Formula	Space group	Case	Theory	Remark	Result
tetragonal-phase Hf0.5Zr0.5O2 with space group P42/nmc	-	film constrained in plane to the (001) net of the polar phase, biaxially strained by +1%, own lowest-energy orientation, alloy modeled by one Hf16Zr16O64 SQS	HSE06 on r2SCAN+rVV10 geometries	not checked against measurements	calculated E_gap 5.98 eV
diamond cubic Si	Fd-3m	Re substitutional, charge 0, spin 1/2, about D2d symmetry, nucleus: Si with 4 Si at 2.35 to 2.37 Å, 3.86 Å from the atom with the most spin, mean of 4 alike	DD-PBE0 on HSE06 geometries	a mean over unlike nuclei or directions; the isotropic part lacks core polarization	²⁹Si a_iso -7.48 MHz; silicon-29 dipolar hyperfine coupling constant (A∥ − A_iso)/2 -1.23 MHz
(0001)-oriented β-Si3N4 covered by NH2 and NH species at respective areal densities of 6.0 and 6.0 per nm²	-	etch step (*N)2(*NH)Ge(NH2) + HF(g) + H2O(g) → (*N)2(*NH)GeF + H2O(g) + NH3(g) (HF replacing NH2, with H2O as the proton's relay; Ge in place of the reacting Si atom), 1.50 nm² slab model	HSE06-D3(BJ)//r2SCAN+rVV10 with a CCSD(T) cluster correction	not checked against measurements	combined adsorption energy E_ads of both molecules in the pre-reaction complex (negative if favourable) -1.17 eV; reaction energy ΔE_r (free reactants → free products) -0.52 eV; energy of the adsorbed products relative to the separated reactants -1.23 eV; total desorption energy of the two gaseous products 0.71 eV
cristobalite-like GeSe2	I-42d	Cr replacing Ge, chemical potentials referenced to the elemental phases	r2SCAN+rVV10 with HSE06 band edges	not checked against measurements	defect formation energy at mid-gap 0.08 eV; favoured charge state with the Fermi energy at the middle of the band gap 0.00 e